DFT results

1. a single Ru adatom on Cu(100) under 3% of biaxial compression: transition-state theory on PBEsol with r2SCAN+rVV10's prefactor (remark: not checked against measurements; the prefactor is assumed, and may be tenfold off) rate constant kex(25 °C) per path for exchange with a surface atom 0.026 s⁻¹, rate constant kex(100 °C) per path for exchange with a surface atom 18 s⁻¹, rate constant kex(250 °C) per path for exchange with a surface atom 32000 s⁻¹, rate constant kex(400 °C) per path for exchange with a surface atom 2e+06 s⁻¹